Simulation summary

| formula | space group | case | method | electron affinity [eV] |
|---|---|---|---|---|
| trigonal AlGa3PAs3(11-20) slab | No. 156 | 5.9 Å slab | r²SCAN+D4 | 4.5 |
| tetragonal Ta2NiO6(100) slab | No. 136 | 4.7 Å slab | r²SCAN | 4.9 |
| orthorhombic ZnHg2O3(100) slab | No. 36 | 5.3 Å slab | r²SCAN+D3(BJ) | 3.7 |
| rhombohedral SnGe4SSe4(11-20) slab | No. 160 | 3.9 Å slab | r²SCAN | 3.8 |
| LaRhNP | P4/nmm | (100) surface, 3.9 Å film | PBEsol | 3.0 |
| orthorhombic HgBeS2(100) slab | No. 31 | 7.4 Å slab | LDA | 4.4 |
| 3R-AlCuO2(11-20) slab | - | 10.0 Å slab | r²SCAN+D3(BJ) | 2.7 |
| orthorhombic K2BC3N3(010) slab | No. 43 | 6.6 Å slab | PBEsol | 1.5 |